Computed values

According to DFT-PBE, Cs2Sn2Cl3Br3 (P-4m2) (+1.2% uniaxial strain along [100]) has a V/N of 39.0 A^3/atom.
According to rVV10, ordered In$_{0.5}$Ga$_{0.5}$Se (No. 160) (at 2 GPa) has a lowest zone-center optical phonon frequency (negative if imaginary) of 46.70 cm-1.